Task: estimate the HSE06 ΔSCF on r²SCAN+rVV10 geometries result for a surface Zr atom (bonded to 6 O, and to O of the adsorbate; 1.6 Å below the adsorbate-free surface's top heavy atom) beside reacted MeSO3H (split into CH3O3S (on Zr) and H (on O)) on hydroxylated monoclinic ZrO2(-111), with 4.5 bridging OH per nm² (coverage 0.75 per nm²) (remark: its lab check passed, but had no case like this; its calibration, in a metal, may not carry over; other products may be lower; less sure for a transition metal in a compound).
Answer: core-level Zr 3d5/2 binding energy (from the vacuum level of the adsorbate-free surface, calibrated to one measured line) 185.88 eV

Q: What does PBEsol ΔSCF on r²SCAN+rVV10 geometries give for a Zr atom (in Cl3Zr; bonded to 3 Cl, and to 3 O of the surface) of reacted ZrCl4 (split into Cl3Zr (on Hf and O) and Cl (on Hf)) on hydroxylated m-HfO$_{2}$(-111) slab with 2.3 singly coordinated and 2.3 bridge-bonded OH groups per nm² of surface (coverage 0.76 per nm²) (remark: its lab check passed, but had no case like this; its calibration, in a metal, may not carry over; other products may be lower; less sure for a transition metal in a compound)?
A: The core-level Zr 3d5/2 binding energy (from the vacuum level of the adsorbate-free surface, calibrated to one measured line) is 186.79 eV.

Q: What does RPBE ΔSCF on r²SCAN+rVV10 geometries give for a Zr atom (in C11H24N3Zr, which has no bond to the surface; bonded to 3 N and 5 C) of reacted ZrCp(NMe2)3 (turned into C11H24N3Zr (with H from the slab, with no bond to the surface)) on Ru(0001) surface with a monolayer of hydrogen adsorbed at fcc hollow sites (coverage 0.99 per nm²) (remark: its lab check passed, but had no case like this; its calibration, in a metal, may not carry over; other products may be lower; a charge-transfer final state, so the main line may lie higher; less sure for a transition metal in a compound)?
A: The core-level Zr 3d5/2 binding energy (from the Fermi level, calibrated to one measured line) is 181.09 eV.

Task: estimate the PBEsol ΔSCF on r²SCAN+rVV10 geometries result for a Zr atom (bonded to 4 N) of gaseous tetrakis(diethylamido)zirconium (Zr(NEt2)4) (isolated molecule) (remark: its lab check passed, but lacked some of these elements; its calibration, in a metal, may not carry over; less sure for a transition metal in a compound).
Answer: core-level Zr 3d5/2 binding energy (from the vacuum level, calibrated to one measured line) 184.82 eV